Simulation summary

We ran PBEsol ΔSCF on r²SCAN+rVV10 geometries on a Br atom (bonded to Ti of the surface; one of 2 alike) of reacted Br2 (split into 2 × Br (on Ti)) on clean TiN(100) surface (coverage 0.86 per nm²) (remark: not checked against measurements; other products may be lower) and found that its Br 3d5/2 XPS BE shift (ref. Br bonded to Br in Br2 gas, adsorbate-free surface WF added) is -6.23 eV.
We ran HSE06 ΔSCF on r²SCAN+rVV10 geometries on a Br atom (bonded to Hf, and to Ti of the surface; one of 4 alike) of intact adsorbed HfBr4 on hydroxylated anatase TiO2(001) slab with 4.7 terminally bound OH per nm² of surface (coverage 0.78 per nm²) (remark: not checked against measurements; the real surface's full reconstruction is left out) and found that its Br 3d5/2 binding energy shift relative to Br bonded to Hf in gas-phase HfBr4 is -1.99 eV.
When a Br atom (no bond to the surface; accepting 4 H bonds from N) of reacted HBr (split into Br (with no bond to the surface) and H (on N)) on AlN (10-10) face with all top aluminum sites singly occupied by NH2 and all top nitrogen sites singly occupied by hydrogen (coverage 1.08 per nm²) is calculated with HSE06 ΔSCF on r²SCAN+rVV10 geometries (remark: not checked against measurements; other products may be lower), the Br 3d5/2 binding energy shift relative to Br bonded to H in gas-phase HBr is -5.69 eV.